{"compound": "the reaction AlHCl* → AlH* + Cl* on Al-terminated Ni2Al3(10-11)", "method": "harmonic transition-state theory on r2SCAN+rVV10//rev-vdW-DF2", "remark": "the same calculation in rev-vdW-DF2 missed its lab check on barriers", "log10(kf/s⁻¹) at 200 °C": 9.5, "log10(kf/s⁻¹) at 300 °C": 10.0, "log10(kf/s⁻¹) at 400 °C": 10.4, "log10 kb (s⁻¹ per site, unit coverages) at 300 °C": 7.2}
{"compound": "reaction Cu(CH3C(O)CHC(CH2)O)(acac)* → Cu(acac)* + CH3C(O)CHC(CH2)O* on Al/Cu-terminated θ-CuAl2(101)", "system": "acac: acetylacetonate", "method": "harmonic transition-state theory on optB88-vdW//rev-vdW-DF2", "remark": "the same calculation in rev-vdW-DF2 missed its lab check on barriers; the saddle has no imaginary mode on a rigid slab; further bonds break past the saddle", "log10(kf/s⁻¹) at 200 °C": 12.4, "log10(kf/s⁻¹) at 300 °C": 12.4, "log10(kf/s⁻¹) at 400 °C": 12.4, "log10 kb (s⁻¹ per site, unit coverages) at 300 °C": 8.2}
{"compound": "the reaction CHCHCHCHCH* → CHCHCHCHC* + H* on Si-terminated Mo5Si3(110)", "method": "harmonic transition-state theory on optB88-vdW//rev-vdW-DF2", "remark": "the same calculation in rev-vdW-DF2 missed its lab check on barriers", "log10(kf/s⁻¹) at 200 °C": 3.8, "log10(kf/s⁻¹) at 300 °C": 5.4, "log10(kf/s⁻¹) at 400 °C": 6.6, "log10 kb (s⁻¹ per site, unit coverages) at 300 °C": 4.9}
{"compound": "the reaction Ni(CH3N(CH3)CH2C(CH3)O)(dmap)* → Ni(dmap)* + CH3N(CH3)CH2C(CH3)O* on Ni-terminated δ-Ni2Si(100) (axes b < a < c)", "system": "dmap: 1-dimethylamino-2-propoxide", "method": "harmonic transition-state theory on rev-vdW-DF2", "remark": "this method missed its lab check on barriers", "log10(kf/s⁻¹) at 200 °C": 9.3, "log10(kf/s⁻¹) at 300 °C": 10.1, "log10(kf/s⁻¹) at 400 °C": 10.6, "log10 kb (s⁻¹ per site, unit coverages) at 300 °C": 4.4}
{"compound": "reaction Rh(cod)(Cp)* → Rh(cyclo[CH2CH2CHCHCH2CHCHCH])(Cp)* + H* on Rh(111) precovered with 7.6 CO per nm²", "system": "1.57 nm² cell, cod: 1,5-cyclooctadiene", "method": "harmonic transition-state theory on rev-vdW-DF2", "remark": "this method missed its lab check on clean surfaces' barriers; the barrier may be too high, as the path starts above the reactants' lowest state; may be too fast, as any rise to the separated fragments isn't counted", "log10(kf/s⁻¹) at 200 °C": 2.6, "log10(kf/s⁻¹) at 300 °C": 4.5, "log10(kf/s⁻¹) at 400 °C": 5.9}
{"compound": "MoOCl₄(a) → MoOCl₃(a) + Cl(a) on the Mo(321) surface with a preadsorbed aluminum density of 5.4 atoms/nm²", "system": "supercell area of 1.11 nm²", "method": "harmonic transition-state theory on rev-vdW-DF2", "remark": "this method missed its lab check on clean surfaces' barriers; an adsorbed state may be short-lived; it may split as it lands; may be too fast, as any rise to the separated fragments isn't counted", "log10(kf/s⁻¹) at 200 °C": 12.3, "log10(kf/s⁻¹) at 300 °C": 12.4, "log10(kf/s⁻¹) at 400 °C": 12.4}
{"compound": "CH₃C(CH₃)O* + O* -> CH₃C(CH₂)O* + OH* on W (110)", "method": "harmonic transition-state theory on RPBE//rev-vdW-DF2", "200 °C forward rate constant per site at unit coverages, log10(k/s⁻¹)": -1.4, "300 °C forward rate constant per site at unit coverages, log10(k/s⁻¹)": 1.0, "400 °C forward rate constant per site at unit coverages, log10(k/s⁻¹)": 2.7, "log10 kb (s⁻¹ per site, unit coverages) at 300 °C": 6.8}
{"compound": "SiCl₂OCH₃* → CH₃O* + SiCl₂* on the Si-terminated ZrSi₂(021) surface (c < a < b)", "method": "harmonic transition-state theory on r2SCAN+rVV10//rev-vdW-DF2", "remark": "the same calculation in rev-vdW-DF2 missed its lab check on barriers", "log10(kf/s⁻¹) at 200 °C": -0.2, "log10(kf/s⁻¹) at 300 °C": 2.0, "log10(kf/s⁻¹) at 400 °C": 3.6, "log10 kb (s⁻¹ per site, unit coverages) at 300 °C": -0.4}
{"compound": "reaction HfCp(NH)Cl* → HfCpNCl* + H* on Hf/N-terminated HfN(100)", "method": "harmonic transition-state theory on rev-vdW-DF2", "remark": "this method missed its lab check on barriers; the barrier may be too low, as DFT didn't follow the whole path", "log10(kf/s⁻¹) at 200 °C": -2.3, "log10(kf/s⁻¹) at 300 °C": 0.4, "log10(kf/s⁻¹) at 400 °C": 2.2, "log10 kb (s⁻¹ per site, unit coverages) at 300 °C": 3.4}
{"compound": "elementary step *H₂O → *OH + *H on Ir(211) in the presence of 1.6 adsorbed MeCp per nm²", "system": "supercell area of 1.82 nm²", "method": "harmonic transition-state theory on rev-vdW-DF2", "remark": "this method missed its lab check on clean surfaces' barriers", "log10(kf/s⁻¹) at 200 °C": 8.4, "log10(kf/s⁻¹) at 300 °C": 9.1, "log10(kf/s⁻¹) at 400 °C": 9.6, "log10 kb (s⁻¹ per site, unit coverages) at 300 °C": 2.4}
{"compound": "the reaction TiCpCl3* + H* → TiCpCl2* + HCl* on Si/Ti-terminated Ti5Si3(0001)", "method": "harmonic transition-state theory on optB88-vdW//rev-vdW-DF2", "remark": "the same calculation in rev-vdW-DF2 missed its lab check on barriers; the program warned about an electronic state; the path's real top is probably higher; only an estimate, as no saddle converged", "200 °C forward rate constant per site at unit coverages, log10(k/s⁻¹)": -4.7, "300 °C forward rate constant per site at unit coverages, log10(k/s⁻¹)": -1.4, "400 °C forward rate constant per site at unit coverages, log10(k/s⁻¹)": 0.9}
{"compound": "reaction Ru(cod)(CO)3* → Ru(cyclo[CCH2CH2CHCHCH2CH2CH])(CO)3* + H* on Ru(0001) precovered with 7.5 CO per nm²", "system": "1.59 nm² cell, cod: 1,5-cyclooctadiene", "method": "harmonic transition-state theory on RPBE//rev-vdW-DF2", "remark": "a ligand is bound by another atom than usual; may be too fast, as any rise to the separated fragments isn't counted; the reactant is unbound in this method, so this means little", "log10(kf/s⁻¹) at 200 °C": 4.0, "log10(kf/s⁻¹) at 300 °C": 5.5, "log10(kf/s⁻¹) at 400 °C": 6.5}
{"compound": "dissociation of adsorbed AlH₃Cl into adsorbed AlH₃ and Cl on the Al/Ru-terminated RuAl(110) surface", "method": "harmonic transition-state theory on r2SCAN+rVV10//rev-vdW-DF2", "remark": "the same calculation in rev-vdW-DF2 missed its lab check on barriers; the saddle is mainly another motion than the bond's breaking; the slab's lower magnetic state isn't used", "log10(kf/s⁻¹) at 200 °C": 9.1, "log10(kf/s⁻¹) at 300 °C": 9.7, "log10(kf/s⁻¹) at 400 °C": 10.2, "log10 kb (s⁻¹ per site, unit coverages) at 300 °C": 7.2}
{"compound": "reaction Ta(NH3)Cp(CO)* → Ta(NH2)Cp(CO)* + H* on N-terminated ε-TaN(10-11)", "method": "harmonic transition-state theory on RPBE//rev-vdW-DF2", "remark": "the barrier may be too low, as DFT didn't follow the whole path", "log10(kf/s⁻¹) at 200 °C": 3.5, "log10(kf/s⁻¹) at 300 °C": 5.2, "log10(kf/s⁻¹) at 400 °C": 6.3, "log10 kb (s⁻¹ per site, unit coverages) at 300 °C": -11.7}
{"compound": "CH₂* scission to CH* + H* on Si-terminated IrSi (011) (axis convention b < a < c) precovered by 7.6 Si nm⁻²", "system": "supercell area of 1.57 nm²", "method": "harmonic transition-state theory on rev-vdW-DF2", "remark": "this method missed its lab check on clean surfaces' barriers", "log10(kf/s⁻¹) at 200 °C": 0.7, "log10(kf/s⁻¹) at 300 °C": 2.9, "log10(kf/s⁻¹) at 400 °C": 4.4, "log10 kb (s⁻¹ per site, unit coverages) at 300 °C": -1.7}
{"compound": "the reaction SiH3N(CH3)2* → SiH2N(CH3)2* + H* on Si-terminated MnP-type RhSi(011) (axes b < a < c) precovered with 3.8 PF3 per nm²", "system": "1.58 nm² cell", "method": "harmonic transition-state theory on RPBE//rev-vdW-DF2", "remark": "the layer rearranges into a higher form than its reference, and a lower one may exist; an adsorbed state may be short-lived; it may split as it lands; may be too fast, as any rise to the separated fragments isn't counted; the reactant is unbound in this method, so this means little", "log10(kf/s⁻¹) at 200 °C": 12.9, "log10(kf/s⁻¹) at 300 °C": 12.9, "log10(kf/s⁻¹) at 400 °C": 13.0}
{"compound": "HCl* → Cl* + H* on Si-terminated NbSi₂(101̄2) with 5.2 Cl/nm² preadsorbed", "system": "supercell area of 1.53 nm²", "method": "harmonic transition-state theory on r2SCAN+rVV10//rev-vdW-DF2", "remark": "the same calculation in rev-vdW-DF2 missed its lab check on clean surfaces' barriers", "log10(kf/s⁻¹) at 200 °C": 10.1, "log10(kf/s⁻¹) at 300 °C": 10.4, "log10(kf/s⁻¹) at 400 °C": 10.7, "log10 kb (s⁻¹ per site, unit coverages) at 300 °C": 1.5}
{"compound": "reaction AlH(Me-amd)* → Al(Me-amd)* + H* on Al-terminated NiAl(100)", "system": "Me-amd: N,N'-dimethylacetamidinate", "method": "harmonic transition-state theory on rev-vdW-DF2", "remark": "this method missed its lab check on barriers", "log10(kf/s⁻¹) at 200 °C": 5.4, "log10(kf/s⁻¹) at 300 °C": 6.7, "log10(kf/s⁻¹) at 400 °C": 7.7, "log10 kb (s⁻¹ per site, unit coverages) at 300 °C": 5.6}
{"compound": "the reaction SiH2Cl2* → SiHCl2* + H* on Si-terminated Mo3Si(110) precovered with 14.8 F per nm²", "system": "1.35 nm² cell", "method": "harmonic transition-state theory on RPBE//rev-vdW-DF2", "remark": "the surface itself rearranges; the layer rearranges into a lower form than its reference; it may split as it lands; the layer has a lower arrangement that the search missed; counts from the reactant's rearranged layer; may include a further rebuilding of the surface; the reactant is unbound in this method, so this means little", "log10(kf/s⁻¹) at 200 °C": -13.7, "log10(kf/s⁻¹) at 300 °C": -9.3, "log10(kf/s⁻¹) at 400 °C": -6.2}
{"compound": "reaction Al(acac)(CH3)2* → Al(acac)(CH3)* + CH3* on Al/Cu-terminated η2-CuAl(001) (axes b < c < a)", "system": "acac: acetylacetonate", "method": "harmonic transition-state theory on rev-vdW-DF2", "remark": "this method missed its lab check on barriers", "log10(kf/s⁻¹) at 200 °C": 8.6, "log10(kf/s⁻¹) at 300 °C": 9.2, "log10(kf/s⁻¹) at 400 °C": 9.7, "log10 kb (s⁻¹ per site, unit coverages) at 300 °C": 4.0, "log₁₀ of the surface reaction probability per collision from the gas phase at 300 °C": 0.0}
{"compound": "reaction CH4* → CH3* + H* on Al-terminated γ-TiAl(110) precovered with 10.2 CH3 per nm²", "system": "supercell area of 1.37 nm²", "method": "harmonic transition-state theory on RPBE//rev-vdW-DF2", "remark": "the surface itself rearranges; the layer rearranges into a lower form than its reference; the layer has a lower arrangement that the search missed; counts from the reactant's rearranged layer; may include a further rebuilding of the surface", "log10(kf/s⁻¹) at 200 °C": -21.3, "log10(kf/s⁻¹) at 300 °C": -16.0, "log10(kf/s⁻¹) at 400 °C": -12.2}
{"compound": "reaction Ti(CH₃)Cl₃* → TiCl₃* + CH₃* on Al-terminated Al₃Ti(110) whose surface already holds 5.7 C₂H₅ per nm²", "system": "supercell area of 1.4 nm²", "method": "harmonic transition-state theory on rev-vdW-DF2", "remark": "this method missed its lab check on clean surfaces' barriers; an adsorbed state may be short-lived; the program warned about an electronic state; the layer rearranges into a higher form than its reference, and a lower one may exist; a lower path may have been missed; only an estimate, as no saddle converged; may be too fast, as any rise to the separated fragments isn't counted", "log10(kf/s⁻¹) at 200 °C": -8.7, "log10(kf/s⁻¹) at 300 °C": -5.0, "log10(kf/s⁻¹) at 400 °C": -2.5}
{"compound": "the reaction SiCl3CH3* → CH3* + SiCl3* on Mo/Si-terminated tetragonal MoSi2(110)", "method": "harmonic transition-state theory on optB88-vdW//rev-vdW-DF2", "remark": "the same calculation in rev-vdW-DF2 missed its lab check on barriers; DFT didn't follow the whole path", "log10(kf/s⁻¹) at 200 °C": -3.8, "log10(kf/s⁻¹) at 300 °C": -0.9, "log10(kf/s⁻¹) at 400 °C": 1.2, "log10 kb (s⁻¹ per site, unit coverages) at 300 °C": 4.1, "log₁₀ of the surface reaction probability per collision from the gas phase at 300 °C": -2.9}
{"compound": "decomposition of adsorbed SiBr₂Cl to adsorbed SiBr₂ and adsorbed Cl on silicon-terminated HfSi(210) (indexed with b < c < a)", "method": "harmonic transition-state theory on rev-vdW-DF2", "remark": "this method missed its lab check on barriers", "log10(kf/s⁻¹) at 200 °C": 10.9, "log10(kf/s⁻¹) at 300 °C": 11.2, "log10(kf/s⁻¹) at 400 °C": 11.4, "log10 kb (s⁻¹ per site, unit coverages) at 300 °C": 7.3}
{"compound": "the reaction Cu(Cp)* + O* → Cu(cyclo[CCHCHCHCH])* + OH* on Cu(111)", "method": "harmonic transition-state theory on r2SCAN+rVV10//rev-vdW-DF2", "remark": "the same calculation in rev-vdW-DF2 missed its lab check on barriers", "200 °C forward rate constant per site at unit coverages, log10(k/s⁻¹)": 2.9, "300 °C forward rate constant per site at unit coverages, log10(k/s⁻¹)": 4.6, "400 °C forward rate constant per site at unit coverages, log10(k/s⁻¹)": 5.7}
{"compound": "formation of SiH₃SiH₂SiH₂* and H* from Si₃H₈* on the Ni/Si-terminated NiSi(111) slab with Cl preadsorbed at an areal density of 6.9 nm⁻²", "system": "supercell area of 1.16 nm²", "method": "harmonic transition-state theory on r2SCAN+rVV10//rev-vdW-DF2", "remark": "the same calculation in rev-vdW-DF2 missed its lab check on clean surfaces' barriers; an adsorbed state may be short-lived", "log10(kf/s⁻¹) at 200 °C": 10.7, "log10(kf/s⁻¹) at 300 °C": 11.1, "log10(kf/s⁻¹) at 400 °C": 11.3}
{"compound": "dissociation of adsorbed CH₃NHCH₂ into adsorbed CH₃NHCH and H on the Co/Si-terminated CoSi₂(110) surface", "method": "harmonic transition-state theory on RPBE//rev-vdW-DF2", "remark": "the barrier may be too low, as DFT didn't follow the whole path", "log10(kf/s⁻¹) at 200 °C": 1.6, "log10(kf/s⁻¹) at 300 °C": 3.7, "log10(kf/s⁻¹) at 400 °C": 5.1, "log10 kb (s⁻¹ per site, unit coverages) at 300 °C": 5.4}
{"compound": "Al(C₂H₅)₃* → Al(C₂H₅)₂* + C₂H₅* over IrAl(110) terminated by Al and Ir, F precoverage 9.8 nm⁻²", "system": "supercell area of 1.02 nm²", "method": "harmonic transition-state theory on r2SCAN+rVV10//rev-vdW-DF2", "remark": "the same calculation in rev-vdW-DF2 missed its lab check on clean surfaces' barriers; the surface itself rearranges; an adsorbed state may be short-lived; it may split as it lands; the layer has a lower arrangement that the search missed; the saddle has no imaginary mode on a rigid slab; the search may have missed a lower arrangement of the layer; may include a further rebuilding of the surface; may be too fast, as any rise to the separated fragments isn't counted", "log10(kf/s⁻¹) at 200 °C": 12.4, "log10(kf/s⁻¹) at 300 °C": 12.4, "log10(kf/s⁻¹) at 400 °C": 12.5}
{"compound": "reaction Zr(CH3)Cp2Cl* → ZrCp2Cl* + CH3* on Al-terminated D023-ZrAl3(110)", "method": "harmonic transition-state theory on rev-vdW-DF2", "remark": "this method missed its lab check on barriers; only an estimate, as no saddle converged", "log10(kf/s⁻¹) at 200 °C": 6.0, "log10(kf/s⁻¹) at 300 °C": 7.2, "log10(kf/s⁻¹) at 400 °C": 8.0, "log10 kb (s⁻¹ per site, unit coverages) at 300 °C": 1.0}